Calculated properties

| Crystal | Symmetry | System | Functional | Remark | Result |
|---|---|---|---|---|---|
| otherwise H-passivated Si(001)-2×1 surface | - | reaction SiH4(g) → SiH3* + H* (dissociative adsorption) at neighbouring atoms of two dimers in one row (bare Si and bare Si), 2.36 nm² slab cell | RPBE//r2SCAN+rVV10 | r2SCAN+rVV10 missed its lab check on barriers; the saddle may be that of another motion | activation barrier (from the adsorbed state) 0.02 eV; transition-state energy (relative to the separated reactants) 0.13 eV; reverse barrier 2.21 eV; overall barrier (largest rise from any state to a later one) 0.13 eV |
| amorphous Ga<sub>2</sub>O<sub>3</sub> | - | O atom (bonded to 3 Ga; 2.73 Å from the defect) at an O vacancy holding one H (charge -1; as H on metal; the missing O was bonded to 3 Ga; nearest metals Ga at 1.6 Å, Ga at 1.6 Å, Ga at 2.1 Å, Ga at 3.3 Å and Ga at 3.4 Å) | HSE06 on r2SCAN geometries | such values missed their lab check; a learned potential made the glass; metals trap two of the electrons, and in HSE06 such forms are almost never as stable as charge +1 | quadrupole coupling C_Q of ¹⁷O 5.69 MHz |
| layered hexagonal AlN doped with 16.7 cat% B, held flat | - | in-plane lattice fixed to that of wurtzite (0001) at -2% biaxial strain, one Al<sub>40</sub>B<sub>8</sub>N<sub>48</sub> special quasirandom structure | r2SCAN | not checked against measurements | energy relative to the wurtzite film 427.6 meV per formula unit |
| third transition state in the aqueous cleavage of the Hf-O bond of Hf(OH)3-OHf(OH)3 (a cluster model of HfO2) by HO2⁻ (keeping its O-O bond) | - | 3 further explicit waters, etchant at 1 mol/L, a path on which the metal first binds the new group; at this point: Hf-O breaks | ωB97M-V/SMD//B3LYP-D4 | - | Hf-O Wiberg bond order (bond to the leaving group) 0.06; intrinsic atomic orbital charge on the central Hf 1.74 e; intrinsic atomic orbital charge on the leaving O -0.90 e |
| HF/m-HfO<sub>2</sub>(-111) at a coverage of 5.3 HF per nm², starting from the clean surface | - | lateral cell area of 1.31 nm² | r2SCAN+rVV10 | a rebuilt layer, which a real surface needn't reach | shift of the vacuum level from the unmodified surface (against the potential deep in the slab) -0.04 eV |
| α-quartz SiO2(0001) with 9.7 geminal silanols per nm² | - | N atom (in C12H31N4W; bonded to H, 2 C and W; donating an H bond to O) of reacted W(NtBu)2(NMe2)2 (turned into C12H31N4W (with H from the slab, on O)), coverage 0.70 per nm² | PBEsol ΔSCF on r2SCAN+rVV10 geometries | its lab check passed, but had no case like this; other products may be lower | core-level N 1s binding energy (from the vacuum level of the adsorbate-free surface, calibrated to one measured line) 405.23 eV |
| hydrogenated amorphous silicon carbide (a-SiC:H, 42 at.% H, Si<sub>40</sub>C<sub>44</sub>H<sub>60</sub> cell) | - | reaction Si-Si + HF → Si-F + H-Si of one molecule with one Si-Si bond, one typical scissile bond of 2.4 Å, first coordination shell of the attacked Si: 1 H, 1 C, 2 Si, of the leaving Si: 3 C, 1 Si at 89°, 111° and 119° from the bond | r2SCAN+rVV10 | this method missed its lab check on reaction energies; the glass is a bond-switching model | free energy of reaction (each gas at 1 bar, 25 °C) 0.11 eV; free energy of reaction (each gas at 1 bar, 400 °C) 0.71 eV; free energy of reaction (each gas at 1 bar, 900 °C) 1.49 eV |
| amorphous In-Ga-O with In:Ga = 3:1 | - | O atom (neighbours Ga at 1.89 Å (which has 3 O), In at 2.17 Å (5 O), In at 2.24 Å (6 O), In at 2.26 Å (6 O); 2.8 Å from the defect) at an O vacancy (charge +1; the missing O was bonded to 2 In and 2 Ga; nearest metals Ga at 1.8 Å, Ga at 2.2 Å, In at 2.5 Å, In at 2.6 Å and In at 3.6 Å) | r2SCAN | a learned potential made the glass; it may ionize in a larger cell; this form is never the stable one in HSE06 | net s spin on the atom (in its PAW sphere) 0.006 electrons; net p spin on the atom (in its PAW sphere) 0.036 electrons |
| the aqueous cleavage of the Si-O bond of Si(NHSiH3)(OSiH3)(OH)-OSiH3 (a cluster model of silicon oxynitride) by water (helped by H3PO4) | - | 3 further explicit waters, etchant at 1 mol/L, associative path | ωB97M-V/C-PCM//B3LYP-D4 | this method missed its lab check; the change with temperature is unreliable | log10 of the Eyring rate per bond in s⁻¹ (80 °C, 1 mol/L of etchant) -3.3; log10 of the Eyring rate per bond in s⁻¹ (160 °C, 1 mol/L of etchant) -2.5 |
| the gas-phase reaction Ba(OiPr)2 → Ba(OH)(OiPr) + propene | - | - | ωB97M(2)//PBE0-D3(BJ) | not checked against measurements | reaction enthalpy at 298 K 64.1 kJ/mol |
| substitutional Cl on the O site in amorphous In-Zn-O (In:Zn = 5:1) | - | site: O, original coordination: 3 In (2.04, 2.07, 2.11 Å), Fermi level: CBM, reference states: ½Cl<sub>2</sub> and ½O<sub>2</sub> | HISS | a learned potential made the glass; not checked against measurements; one site in one model | formation energy (charge +1) 1.56 eV; formation energy (charge -1) 4.59 eV |
| non-crystalline Al<sub>2</sub>O<sub>3</sub> with 7.2 surface OH groups per square nanometer | - | reaction O-[C4H12NSi]* + MoOCl4 → O-MoCl4(O[C4H12NSi])* at a full inhibitor layer of bis(dimethylamino)dimethylsilane (bound by SiMe2(NMe2)2 + H* → SiC4H12N* + C2H7N; 1.8 per nm²), lateral cell area: 1.11 nm² | optB88-vdW//r2SCAN+rVV10 | not checked against measurements; from a constrained structure, not a true saddle; one patch of a glass that a learned potential made; the slab has a lower form | transition-state energy (relative to the separated reactants) 0.54 eV; activation barrier (from the adsorbed state) 1.45 eV |
| interstitial F in amorphous In-Ga-Zn oxide (In:Ga:Zn = 5:1:3) | - | Fermi level at the conduction band minimum, against ½F2 | DD-PBE0 | a learned potential made the glass; not checked against measurements | standard deviation over sites of the formation energy (charge -1) 0.29 eV |
| gaseous SeMeBr⁺ | - | doublet, cation of: bromo(methyl)selenium | ωB97X-D3(BJ) | - | zero-point energy 1.040 eV; lowest harmonic wavenumber 134 cm-1; highest harmonic wavenumber 3188 cm-1 |
| bare amorphous InGaZnO4 | - | surface Ga atom (bonded to 4 O, and to I of the adsorbate; 1.8 Å below the adsorbate-free surface's top heavy atom) beside intact adsorbed SiH2I2, coverage 0.86 per nm² | PBEsol ΔSCF on r2SCAN+rVV10 geometries | its lab check passed, but had no case like this; one small patch, and a learned potential made the glass; its calibration, in a metal, may not carry over; at best metastable, as a reacted form is lower | core-level Ga 2p3/2 binding energy (from the vacuum level of the adsorbate-free surface, calibrated to one measured line) 1122.62 eV |
| H<sub>2</sub>O* → OH* + H* on Rh(111) | - | - | harmonic transition-state theory on rev-vdW-DF2 | this method missed its lab check on barriers | log10 of the forward rate constant in s⁻¹ (200 °C) 4.4; log10 of the forward rate constant in s⁻¹ (300 °C) 5.8; log10 of the forward rate constant in s⁻¹ (400 °C) 6.7; log10 of the backward rate constant in s⁻¹ (300 °C, per site at unit coverages) 5.8; log10 of the reaction probability per collision from the gas (300 °C) -5.0 |
| δ-AuSn | - | (0001) single crystal, transport along [11-20], fully diffuse surface scattering (p = 0) | r2SCAN + a Boltzmann size-effect model | not checked against measurements; its bulk resistivity comes from a calculation that missed its lab check | thin-film resistivity at 295 K (5 nm thick) 24.1 μΩ cm; thin-film resistivity at 295 K (10 nm thick) 17.4 μΩ cm; thin-film resistivity at 295 K (20 nm thick) 14.0 μΩ cm |
| β-Si<sub>3</sub>N<sub>4</sub>(0001) with 6.0 NH<sub>2</sub>/nm² and 6.0 NH/nm² | - | band of the symmetric N-H stretch of weakly hydrogen-bonded NH2 bonded to Si (5 modes per cell) at the reacting site before the step N-H* + Hf(NMe2)4 → N-Hf(NMe2)3* + HNMe2, lateral cell size 1.5 nm² | r2SCAN+rVV10 | such values missed their lab check in r2SCAN+rVV10; rough for a hydrogen-bonded group | anharmonic wavenumber (Morse estimate) 3340 cm-1 |
| polar orthorhombic (Pca2_1) Hf<sub>0.5</sub>Zr<sub>0.5</sub>O<sub>2</sub>, Y on 3.12% of cation sites, Sc on 3.12% of cation sites, compensating O vacancies on 1.56% of O sites | - | no applied stress, random alloy modelled by one Hf<sub>15</sub>Zr<sub>15</sub>YScO<sub>63</sub> SQS, single-domain, axis convention: 1 the longest axis, 3 parallel to P on the fluorite-referenced branch | r2SCAN+rVV10 | not checked against measurements | elastic constant C44 86 GPa; elastic constant C55 85 GPa; elastic constant C66 121 GPa |
| Cu | Fm-3m | A step (close-packed, with a square microfacet) on the (111) surface, vicinal (335), 8.0 Å terraces, step height 1 ML, no reconstruction, avg. over Cu sites with CN = 9 for r<sub>cut</sub> = 3.03 Å | PBEsol | - | outward displacement from the bulk site (normal to the vicinal surface) -0.03 Å; mean change in its bond lengths from the bulk -0.8 %; centre of its occupied d states (relative to the Fermi level) -2.60 eV |
| Mo(NH<sub>3</sub>)(PF<sub>3</sub>)<sub>2</sub>* → Mo(NH<sub>2</sub>)(PF<sub>3</sub>)<sub>2</sub>* + H* on the Mo/N-terminated β-Mo<sub>2</sub>N(001) surface | - | - | r2SCAN+rVV10//rev-vdW-DF2 | the same calculation in rev-vdW-DF2 missed its lab check | activation barrier from the adsorbed reactant 1.05 eV |
| H-containing amorphous SiOCN (11 at.% H, simulated as Si<sub>40</sub>O<sub>40</sub>N<sub>18</sub>C<sub>10</sub>H<sub>14</sub>) | - | one CH4 molecule | transition-state theory on r2SCAN on r2SCAN+rVV10 geometries | not checked against measurements; the glass is a bond-switching model; may hold only below about 10^5 Pa; uncertain by an order of magnitude or more; a real film may be far more permeable | log10 of the permeability in mol/(m s Pa) (dilute gas, 25 °C, median over 5 cells) -42.8 |
| gaseous Al(CH3)3 | - | - | PBE0-D3(BJ) | - | Al-C distance (centre to ligand) 1.957 Å; intrinsic atomic orbital charge on the central Al 1.19 e; Bader charge on the central Al 2.30 e |
| missing O atom with N added, near the boundary of amorphous Al<sub>2</sub>O<sub>3</sub> on amorphous SiO<sub>2</sub> | - | within non-crystalline Al<sub>2</sub>O<sub>3</sub>, 0.6 Å from interface no. 1 | HISS | one site in one model; an unsure charge correction; not checked against measurements | binding energy (positive if bound) relative to a free N atom (charge +1 before and after) 4.33 eV |
| one O atom replacing one Al atom 5.4 Å under the Al-terminated (110) face of Al<sub>3</sub>Ti | - | relaxed O position: off-site | BEEF-vdW on rescaled rev-vdW-DF2 geometries | the same calculation in rev-vdW-DF2 missed its lab check on pure metals | substitution energy (O taken from gaseous H2O minus H2, Al returned to solid Al) 1.73 eV |
| Re<sub>2</sub>C | P6<sub>3</sub>/mmc | at the r2SCAN equilibrium geometry | r2SCAN + Boltzmann transport with a constant mean free path | this method missed its lab check; the bands' parts of the mean Hall coefficient nearly cancel, so unequal scattering could change even its sign; so anisotropic that a polycrystal's value can lie far from the mean | ordinary weak-field Hall coefficient at 295 K (negative if electron-like) (field along a) 0.668 ×10⁻¹⁰ m³/C; ordinary weak-field Hall coefficient at 295 K (negative if electron-like) (field along c) -2.16 ×10⁻¹⁰ m³/C; ordinary weak-field Hall coefficient at 295 K (negative if electron-like) (averaged over directions) -0.275 ×10⁻¹⁰ m³/C |
| amorphous phase of In-Ga-Zn-O with 1:2:1 cation stoichiometry | - | O atom (bonded to 1 In, 1 Ga and 2 Zn; 3.69 Å from the defect) at interstitial H (charge -1; as H on metal; nearest metals In at 1.8 Å, Ga at 2.2 Å, Ga at 2.7 Å, Zn at 3.1 Å and In at 3.1 Å) | HSE06 on r2SCAN geometries | such values missed their lab check; a learned potential made the glass; usually not the lowest form at this charge | quadrupole coupling C_Q of ¹⁷O -1.97 MHz |
| rutile SnO<sub>2</sub> | P4<sub>2</sub>/mnm | titanium substituting for tin (Ti<sub>Sn</sub>), lowest-energy configuration for each charge state | HSE06 | not checked against measurements | relaxation volume (charge +1, Fermi level at the valence band top) -3.5 Å³; relaxation volume (charge +1, Fermi level at the conduction band bottom) 5.3 Å³ |
| gas-phase reaction e + SiHCl<sub>2</sub>Br → SiCl<sub>2</sub>Br + H⁺ + 2e | - | - | ωB97M-V//ωB97X-D3(BJ) | not checked against measurements | thermochemical threshold energy at 0 K 17.32 eV |
| HCl adsorbed on bare Ge(111), with adatoms and rest atoms (2×2) | - | coverage 0.60 per nm², intact | r2SCAN+rVV10 | - | net Bader charge on the adsorbate -0.11 e; vacuum level shift on adsorption 0.24 eV |
| an extra Na atom in amorphous Si3N4 | - | charge +1, mean over cells | r2SCAN | not checked against measurements; a learned potential made the glass; the guest binds to a flaw of the glass in some cells; a lower path may be missing | barrier to migrate 10 Å from its lowest site 3.36 eV |
| Ta | Im-3m | free-standing 0.48 nm thick (111) film, number of atomic layers: 5, T: 300 K, transport axis: [1-21] | RPBE on rescaled r2SCAN geometries | not checked against measurements; functionals differ widely on its moments | ballistic conductance per width (Fermi level shifted by -0.2 eV) 4.67 G₀/nm; ballistic conductance per width (Fermi level shifted by -0.1 eV) 4.13 G₀/nm; ballistic conductance per width (Fermi level shifted by +0.1 eV) 5.01 G₀/nm; ballistic conductance per width (Fermi level shifted by +0.2 eV) 4.86 G₀/nm |